Simulation summary

| formula | method | V/N [Å³/atom] |
|---|---|---|
| barite-type europous sulfate | DFT-r2SCAN | 13 |